crystal  symmetry  functional  remark  formation energy [eV/atom]  measured
ordered In₀.₅Ga₀.₅Sb  Cm, no. 8  AM05  doubtful: it includes the strain energy of another functional's geometry  0.01  -
Ge₃P₄  P6₃/m, no. 176  optB86b-vdW  doubtful: it includes the strain energy of another functional's geometry  0.27  -
ordered InTe₀.₂₅Se₀.₂₅S₀.₅  P3m1, no. 156  DFT-LDA  -  -0.47  -
Zr₃Cu₂Pd₂Si₂  Amm2, no. 38  DFT-LDA  doubtful: it includes the strain energy of another functional's geometry  -0.77  -
tantalum pentoxide  Pmmn, no. 59  r²SCAN+D3(BJ)  doubtful: it includes the strain energy of another functional's geometry  -3.07  Ta2O5 (phase not stated): formation enthalpy -2090 kJ/mol, or -3.09 eV/atom (298 K)
RuPd4AlI2  I4/mmm  PBE+D3(BJ)  -  -0.36  -
In3AlO6  R3  GGA-PBEsol  -  -1.95  -
Cs₂LiGaF₆  P3̄m1, no. 164  r2SCAN meta-GGA  -  -3.08  -
BaLaFe₂O₆  Fm3̄m, no. 225  DFT-LDA  -  -2.54  -
In5P2As2Sb  Imm2  MACE-MPA-0+D3(BJ) (machine-learned potential)  -  -0.14  -
ScSnGeSbS₅  P3m1, no. 156  DFT-LDA  doubtful: it includes the strain energy of another functional's geometry  -0.79  -
ZrPI  P3m1  r²SCAN+rVV10  -  -1.11  -